## SnGeSb2S5 in R3m
DFT (LDA) results
formation energy: -0.32 eV per atom